ScNb3O9 [C2/c]; DFT (r2SCAN); ΔE for the lowest-energy site swap of two unlike atoms: 1.05 eV
SmMn6Ge6 [P6/mmm]; DFT (r2SCAN); ΔE for the lowest-energy site swap of two unlike atoms: 2.06 eV
AuCu3-type YIn3; DFT (r2SCAN); ΔE for the lowest-energy site swap of two unlike atoms: 2.40 eV
Cd4BeTe5 [I-4]; DFT (r2SCAN); ΔE for the lowest-energy site swap of two unlike atoms: 0.25 eV
Ni5Pt7 [C2/m]; DFT (r2SCAN); ΔE for the lowest-energy site swap of two unlike atoms: -0.14 eV
Na7Al2Sb5 [P21/m]; r2SCAN+rVV10; ΔE for the lowest-energy site swap of two unlike atoms: 1.58 eV
AgHg2AlSe4 [I-42m]; DFT (r2SCAN); ΔE for the lowest-energy site swap of two unlike atoms: 0.19 eV
InAlN2 [Pna21]; DFT (r2SCAN); ΔE for the lowest-energy site swap of two unlike atoms: 0.68 eV
Cu2InAlS4 [I-4]; DFT (r2SCAN); ΔE for the lowest-energy site swap of two unlike atoms: 0.09 eV
Zr6Ni16Al7 [Fm-3m]; DFT (r2SCAN); ΔE for the lowest-energy site swap of two unlike atoms: 0.71 eV
Fe3Co7 [P4/mmm], elements: metals; DFT (r2SCAN); ΔE for the lowest-energy site swap of two unlike atoms: -0.05 eV
Zr7Rh3 [P63mc]; DFT (r2SCAN); ΔE for the lowest-energy site swap of two unlike atoms: 1.40 eV
Cd2SnGeP4 [I-4]; r2SCAN+rVV10; ΔE for the lowest-energy site swap of two unlike atoms: 0.09 eV
La3NbSb5 [P63/mcm]; r2SCAN+rVV10; ΔE for the lowest-energy site swap of two unlike atoms: 3.03 eV
Ti4Ga3C6 [P63/mmc]; DFT (r2SCAN); ΔE for the lowest-energy site swap of two unlike atoms: 2.16 eV
SrCaGe [Pnma]; DFT (r2SCAN); ΔE for the lowest-energy site swap of two unlike atoms: 0.38 eV
Ba2Cu2HfSe5 [C2/m], elements: metals; hybrid DFT (HSE06); ΔE for the lowest-energy site swap of two unlike atoms: 1.15 eV
Sm4NiZn [F-43m]; DFT (r2SCAN); ΔE for the lowest-energy site swap of two unlike atoms: 0.72 eV
AgHg2InTe4 [I-42m]; r2SCAN+rVV10; ΔE for the lowest-energy site swap of two unlike atoms: 0.13 eV
Y2MgTe [Cmcm]; r2SCAN+rVV10; ΔE for the lowest-energy site swap of two unlike atoms: 1.21 eV
Ag2BeSnSe4 [I-42m]; r2SCAN+rVV10; ΔE for the lowest-energy site swap of two unlike atoms: 0.55 eV
Ca2GaGeN [P21/m]; DFT (r2SCAN); ΔE for the lowest-energy site swap of two unlike atoms: 0.86 eV
La2PtSi [Amm2]; DFT (r2SCAN); ΔE for the lowest-energy site swap of two unlike atoms: 0.26 eV
NaCuZrS3 [Cmcm]; hybrid DFT (HSE06); ΔE for the lowest-energy site swap of two unlike atoms: 1.83 eV
Ag2BeSnTe4 [I-4], elements: metals; DFT (r2SCAN); ΔE for the lowest-energy site swap of two unlike atoms: 0.74 eV
FeV2Se4 [C2/m]; DFT (r2SCAN); ΔE for the lowest-energy site swap of two unlike atoms: -0.02 eV
Fe5Al3Ge2 [Cmcm]; DFT (r2SCAN); ΔE for the lowest-energy site swap of two unlike atoms: -0.08 eV
half-Heusler ZrNiSn [F-43m], elements: metals; DFT (r2SCAN) (remark: another defect is cheaper); ΔE for the lowest-energy site swap of two unlike atoms: 5.26 eV
CuGePS [R3m]; DFT (r2SCAN); ΔE for the lowest-energy site swap of two unlike atoms: 0.97 eV
MnPtSb [F-43m]; DFT (r2SCAN); ΔE for the lowest-energy site swap of two unlike atoms: 2.16 eV
Fe3Rh4Ge [Im-3m], elements: metals; DFT (r2SCAN); ΔE for the lowest-energy site swap of two unlike atoms: 0.15 eV
AgInS2 [P-4m2], elements: metals; r2SCAN+rVV10; ΔE for the lowest-energy site swap of two unlike atoms: 1.06 eV